Simulation summary

Calculations on the (100) surface of pyrite-type RhSe2 (Pa-3) (slab: large) with the study of adsorption in BEEF-vdW (on RPBE's structures) yield a spread of the adsorption energy of O over BEEF-vdW's ensemble of 0.14 eV, a spread of the adsorption energy of OOH over BEEF-vdW's ensemble of 0.35 eV and a spread of the adsorption energy of O less that of OOH over BEEF-vdW's ensemble of 0.23 eV.
Calculations on the (10-10) surface of Mn2AsTe (P-6m2) (slab: large) with the study of adsorption in BEEF-vdW (on RPBE's structures) yield a spread of the adsorption energy of O over BEEF-vdW's ensemble of 0.38 eV.
With the study of adsorption in BEEF-vdW (on RPBE's structures), we obtain for the (0001) surface of Pd2Cu (P-3m1) (slab: large) a spread of the adsorption energy of O over BEEF-vdW's ensemble of 0.23 eV, a spread of the adsorption energy of OH over BEEF-vdW's ensemble of 0.19 eV and a spread of the adsorption energy of O less that of OH over BEEF-vdW's ensemble of 0.15 eV.
With the study of adsorption in BEEF-vdW (on RPBE's structures), we obtain for a MgPt₃Sn₅(031) slab (Imm2, no. 44) (slab: large) a spread of the adsorption energy of O over BEEF-vdW's ensemble of 0.57 eV, a spread of the adsorption energy of CO over BEEF-vdW's ensemble of 0.17 eV and a spread of the adsorption energy of O less that of CO over BEEF-vdW's ensemble of 0.70 eV.